{"compound": "the aqueous conversion of [Pt(C2H6NO)(OH)3(H2O)] (octahedral, singlet, ligand bound by 1 alcohol O and 1 amine N) to [Pt(C2H7NO)(OH)4(H2O)] (octahedral, singlet, ligand bound by 1 amine N, protonated at alcohol O)", "system": "balanced by liquid water; ligand, in any protonation state: ethanolamine", "method": "r2SCAN-D4/SMD//B3LYP-D4 with no outer waters", "remark": "not checked against measurements", "standard Gibbs energy difference (products − reactants) at 25 °C [kJ mol⁻¹]": 6.1}
{"compound": "4H-SiC", "space_group": "P63mc", "system": "C on Si's site next to N on C's site, 4H polytype, charge 0, spin 1/2, on the hexagonal site of C and the quasi-cubic site of Si, about Cs symmetry, nucleus: C with 1 C at 1.57 Å and 3 Si at 1.90 to 1.95 Å, 1.57 Å from the atom with the most spin, mean of 2 alike", "method": "r2SCAN on HSE06 geometries", "remark": "in a test radical the isotropic part was over 25% off the all-electron value", "carbon-13 contact hyperfine coupling [MHz]": -17.6, "axial component b of the carbon-13 hyperfine tensor (A∥ = a + 2b) [MHz]": 1.87}
{"compound": "short-circuited Nb(111)/wurtzite AlN(0001)/Nb(111) capacitor", "system": "8 cation monolayers, single-domain state, abrupt contacts to body-centred cubic Nb strained onto the film", "method": "r2SCAN+rVV10", "remark": "not checked against measurements; an electrode reconstructed", "zero-field Pz of the mid-film structure (layered hexagonal reference) [μC cm⁻²]": 135.7, "electric displacement at the centre of the film [μC cm⁻²]": 136.2, "mid-film ε⊥ (vs. bulk clamped to the film's in-plane lattice) [%]": 0.0}
{"compound": "Mg impurity at the hcp Ru (112̄1)[11̄00] symmetric tilt GB", "system": "solute in place of Ru, solute density per area 4.77 nm⁻²", "method": "LAK + Landauer transport", "remark": "the same calculation in r2SCAN missed its lab check on pure metals' clean boundaries; the solute changed the boundary's structure; may not be converged", "solute-induced increase in specific grain boundary resistance [fΩ m²]": 0.262, "areal resistance [fΩ m²]": 0.660, "mean probability of electron backscattering at the interface [%]": 51.0, "area-normalized Landauer conductance [×10¹⁵ S/m²]": 0.7719}
{"compound": "SiH₄ adsorbed on Si-terminated Mo₃Si(110) with 17.7 × 10¹⁴ atoms/cm² of predeposited Si", "system": "cell cross-section 1.35 nm^2", "method": "rev-vdW-DF2", "remark": "this method missed its lab check on clean surfaces; the search may have missed a lower arrangement of the layer", "adsorption energy E_ads (negative = bound) [eV]": -0.34}
{"compound": "Ti₂AlC (titanium aluminum carbide)", "space_group": "No. 194", "system": "K diffusion by exchange with a vacancy, replacing aluminum, with an aluminum-site vacancy as its partner", "method": "r2SCAN", "remark": "not checked against measurements; a structure wasn't relaxed in its final electronic state; activation energies built on it missed their lab check", "barrier to migration parallel to the (001) plane [eV]": 0.85, "highest saddle-point energy for solute jumps, relative to the most stable solute–vacancy pair [eV]": 0.12}
{"compound": "otherwise bare amorphous InGaZnO₄ slab carrying 3.4 adsorbed HCl per nm²", "system": "1.16 nm^2 surface supercell", "method": "r2SCAN+rVV10", "remark": "a rebuilt layer, which a real surface needn't reach; from a provisional projection; one patch of a glass that a learned potential made", "⟨ICOHP⟩ of intact In–O back bonds, before modification, surface In sites taking up 1 added Cl [eV]": -4.43, "average In-O back-bond ICOHP after surface modification (unbroken bonds, surface In with 1 added Cl) [eV]": -3.67}
{"compound": "alpha-quartz silicon(IV) oxide", "space_group": "No. 154", "system": "Zr–N defect pair (Zr(Si)–N(O)), ground-state configuration in each charge state", "method": "DD-r2SCAN", "remark": "depends on the cell's size; not checked against measurements", "relaxation volume ΔV_rel of the +1 charge state, Fermi energy at the valence band edge [Å3]": 10.4, "defect relaxation volume in charge state +1 at EF = E_CBM [Å3]": 31.0, "biaxial strain coefficient of the formation energy ((001) plane, tensile strain positive) in charge state +1, Fermi energy at the valence-band maximum [meV/%]": -110, "dE_f/dε for uniaxial stress ∥ [100] (ε > 0 in tension, q = +1, EF = E_VBM, min. over orientations) [meV/%]": -117, "maximum strain derivative of the defect formation energy over orientations, uniaxial tension along [100], charge state +1, Fermi level at the VBM [meV/%]": 55}
{"compound": "GaP (gallium monophosphide)", "space_group": "No. 216", "system": "Ga primary knock-on atom (PKA), primary knock-on atom with 4 bonds to phosphorus, 0 K simulation cell of 144 atoms, launched roughly 3° off [110] and 38° from head-on toward a bonded neighbor, launch line passing 0.2 Å from the gallium atom 3.9 Å ahead", "method": "r2SCAN molecular dynamics", "remark": "not checked against measurements", "E_stored (relaxed defects, E_PKA = 14.3 eV) [eV]": 6.43}
{"compound": "the aqueous cleavage of the Sn-O bond of Sn(OH)2F-OSn(OH)3 (a cluster model of SnO2) by HF with H3O⁺", "system": "3 further explicit waters, etchant at 1 mol/L, its parts already together, a path on which the metal first binds the new group", "method": "ωB97M-V/SMD//B3LYP-D4", "remark": "this method missed its lab check; includes the metal's uptake of water; the metal may hold too few waters; forms with a further bridge, which can be much lower, were left out", "Gibbs free energy of the reactant complex relative to the separated reactants at 25 °C [kJ mol⁻¹]": -135.0}
{"compound": "thermal ALD of Ir on Ir(111) from Ir(Me-amd)(CO)2, then chd", "system": "doses: 10 Pa for 2 s then 100 Pa for 10 s, with 5 s purges, Me-amd: N,N'-dimethylacetamidinate, chd: 1,3-cyclohexadiene", "method": "a mean-field microkinetic model on rev-vdW-DF2 (worse than guessing on published processes)", "remark": "this model missed its lab check; the model has no sink for the precursor's carbon, so any that stays limits growth; no growth of Ir, with solid C favoured; that may be false, as this functional puts deposition too far uphill", "net Ir gain per ALD cycle at a substrate temperature of 100 °C [atoms/nm²]": 0.018}
{"compound": "N:Hf₀.₅Zr₀.₅O₂ (antipolar Pbca, N on 3.12% of anion sites, compensating V_O on 1.56% of O sites)", "system": "epitaxially strained to the (001) plane of the polar phase at 0% biaxial strain, in its own lowest-energy orientation, single Hf₁₆Zr₁₆O₆₁N₂ SQS", "method": "PBEsol", "remark": "not checked against measurements", "computed E_gap (counting any defect levels) [eV]": 3.3}
{"compound": "a-InGaZnO (In:Ga:Zn = 1:4:1)", "system": "O atom (neighbours Ga at 1.89 Å (which has 4 O), Ga at 1.96 Å (4 O), Ga at 1.98 Å (4 O), Zn at 2.19 Å (4 O); 3.83 Å from the defect) at an O vacancy (charge +2; the missing O was bonded to 3 Ga; nearest metals Ga at 2.4 Å, Ga at 2.8 Å, Ga at 2.9 Å, Ga at 3.2 Å and Ga at 3.3 Å), broadening = 1 eV, energy calibrated to expt. ZnO peak", "method": "r2SCAN with half a core hole", "remark": "such values missed their lab check; a learned potential made the glass; includes a lasting rearrangement of the glass", "O K-edge onset energy (σ = 0.25 Mb) [eV]": 533.34, "center of gravity of the O K-edge absorption from 528 to 548 eV [eV]": 538.86, "1st peak energy in O K-XANES (of 3 peaks) [eV]": 535.7, "energy of the 2nd of 3 peaks in the O K-edge XANES [eV]": 538.4, "position of the 3rd of 3 oxygen K-edge X-ray absorption peaks [eV]": 545.5}
{"compound": "wurtzite gallium mononitride", "space_group": "No. 186", "system": "Mg–Cd defect pair (Mg(Ga)–Cd(Ga)), charge -1, spin 1/2, about Cs symmetry, nucleus: Ga with 4 N at 1.93 to 1.96 Å, 5.12 Å from the atom with the most spin, mean of 2 alike", "method": "PBEsol on HSE06 geometries", "⁶⁹Ga quadrupolar coupling constant CQ [MHz]": 4.55, "∫(ρ↑ − ρ↓) dV over the atom's Voronoi cell [electrons]": 0.003}
{"compound": "β-trisilicon tetranitride", "system": "Si–Mg defect pair (Si(N)–Mg(Si)), 3-fold Si-coordinated N site, mean distance 1.73 Å, total magnetic moment 1 μB for q = +2 and 0 μB for q = +1, metastable configuration for q = +2", "method": "DD-r2SCAN", "remark": "such barriers missed their lab check, and real ones can be far lower", "ΔEb for hole capture, q = +1 (classical, from potential energy curves along the configuration coordinate) [eV]": 0.27, "ΔEb for h⁺ capture (Marcus), initial charge state +1 [eV]": 0.17}
{"compound": "bare (110) face of GaAs", "system": "Cl atom (bonded to Ga of the surface) of reacted Cl2 (split into Cl (on As) and Cl (on Ga)), surface coverage 0.74 nm⁻²", "method": "HSE06 ΔSCF on r2SCAN+rVV10 geometries", "remark": "not checked against measurements; other products may be lower", "BE(Cl 2p3/2) − BE(Cl 2p3/2, Cl bonded to Cl in Cl₂ gas) [eV]": -5.06}